Computed values

the insertion of SiHCl into ClH2Si-Cl; CCSD(T) (Psi4, basis: def2-TZVPD); entrance-channel well depth: 14.73 kJ mol⁻¹
Ga-doped a-Ti₀.₅₀(Si,Ge)0.50/Si₀.₅Ge₀.₅ contact (wide sample 7, dopant on Si site 1 in plane 2, coordination: 2 Ge + 2 Si); r2SCAN (VASP, relaxed); segregation energy relative to the bulk: -0.64 eV; change in n-type Schottky barrier height: 0.140 eV; change in volume relative to the undoped structure: 0.142 Å^3
oxygen on a monolayer of Ir on Os on Ru(0001); r2SCAN (our DFT code, four layers); differential adsorption energy of oxygen on going from 1/2 to 1 monolayer: -0.16 eV
aluminum dopant replacing silicon at site 2 of plane 2, next to 1 Ti, 2 Ge and 2 Si atoms, at the interface between Si₀.₅Ge₀.₅ and amorphous Ti₀.₅₀(Si,Ge)0.50 (sample 2); HSE06 (VASP, unrelaxed); segregation energy relative to the bulk: -1.03 eV; change in n-type Schottky barrier height: 0.357 eV
a (11-22) grain boundary in Ru with O in hole 1; r2SCAN; per-defect segregation energy: -0.38 eV; GB energy: 0.53 J/m²; excess volume: 0.342 Å; grain boundary specific resistivity: 0.545 fΩ m²
Σ3(111) molybdenum grain boundary modeled in a 3-fold supercell with an interstitial carbon impurity at site 1; LDA (CP2K, unrelaxed, basis: double-ζ polarised, mesh ang: 28, reach ang: 12, transmission mesh ang: 130); grain boundary specific resistivity: 0.807 fΩ m²
(101̄4) ruthenium grain boundary in its second structural form; LDA (CP2K, unrelaxed, basis: double-ζ polarised, grid ry: 600, mesh ang: 28, reach ang: 12, transmission mesh ang: 130); grain boundary specific resistivity: 0.51 fΩ m²
silicon contacted by amorphous Ni₀.₅₀Si₀.₅₀ (sample 3) with Sb in place of Si at site 1 of plane 3 (4 neighboring Si atoms); r2SCAN (VASP, relaxed, k points: 4, spin orbit: False); segregation energy relative to the bulk: -0.58 eV; change in n-type Schottky barrier height: -0.801 eV; change in volume relative to the undoped structure: 7.48 Å^3
O-covered Ir–Re–Ir(111) surface under a strain of +4%; the mean of r2SCAN and BEEF-vdW; adsorption energy ΔE_O at θ = 1/4 ML: -1.62 eV; oxygen adsorption energy for the coverage step from 1/4 to 1/2 ML: -1.18 eV; energy to exchange the top two layers with adsorbed oxygen: -0.29 eV per atom
oxygen adsorbed on Hf(0001) strained by -2%; RPA (VASP, free layers: 2, layers: 4); differential adsorption energy of oxygen on going from 1/2 to 1 monolayer: -5.03 eV
S_Si defect coordinated to 1 Ti and 4 Si at site 1 in plane 2 of Si/a-Ti₀.₅₀Si₀.₅₀ junction sample 11; r2SCAN; change in volume relative to the undoped structure: 6.16 Å^3; energy left over after taking out the dopant atom: 0.00089 eV; absolute residual volume change after dopant removal: 0.064 Å^3
O on the Ir(111)-supported Tc monolayer with an interlayer of Ru; r2SCAN (VASP, free layers: 2, k points: 12, layers: 4); adsorption energy ΔE_O at θ = 1/4 ML: -3.99 eV; oxygen adsorption energy for the coverage step from 1/4 to 1/2 ML: -3.66 eV
a Σ5(210) grain boundary in Mo with S for its tight atom; r2SCAN (VASP, on a learned potential's structure, cutoff ev: 450, mesh ang: 32, semicore: True); per-defect segregation energy: -2.34 eV; GB energy: 0.58 J/m²
As dopant occupying void site 3, surrounded by 4 Ti and 4 Si atoms, in the film of amorphous-Ti₀.₅₀Si₀.₅₀-on-Si contact sample 17; HSE06 + spin-orbit coupling; segregation energy relative to the bulk: -0.39 eV; change in n-type Schottky barrier height: 0.000 eV
oxygen on a monolayer of Pd on Rh on Ir(111); HSE06 (our DFT code, free layers: 2, k points: 12, layers: 4); adsorption energy ΔE_O at θ = 1/4 ML: -0.77 eV; Δφ(θ = 1/4 ML): 0.94 eV
a Σ3(112) grain boundary in Ir with O in hole 3; r2SCAN (our DFT code, on a learned potential's structure); grain boundary specific resistivity: 0.675 fΩ m²